Simulation summary

An O atom (bonded to C, and to Si of the surface) of intact adsorbed HCHO on clean (010)-oriented NiSi surface (Pnma convention, b shorter than a and c) (coverage 0.89 per nm²) was studied in PBEsol ΔSCF on r²SCAN+rVV10 geometries (remark: not checked against measurements; the thin slab distorts; the surface is metastable, as it has a lower form), where its BE(O 1s) + Φ(adsorbate-free surface) − BE(O 1s, O bonded to C in HCHO gas) equals -3.67 eV.
An In atom (neighbours O at 2.03, 2.10 and 2.14 Å; nearest metal In at 3.08 Å; 2.28 Å from the defect) with the most spin in its sphere at an O vacancy holding one H (charge 0; as H on metal; the missing O was bonded to 3 In; nearest metals In at 1.8 Å, In at 2.3 Å, In at 2.3 Å, Zn at 3.1 Å and In at 3.5 Å) in amorphous indium zinc oxide with an atomic In:Zn ratio of 2:1 was studied in DFT (r2SCAN) (remark: a learned potential made the glass; it may ionize in a larger cell; this form is never the stable one in HSE06), where its local s spin magnetization inside the PAW sphere equals 0.075 electrons, its p-projected spin density integrated over the atomic PAW sphere equals 0.062 electrons and its spin-up minus spin-down d occupation in the atom's PAW sphere equals 0.005 electrons.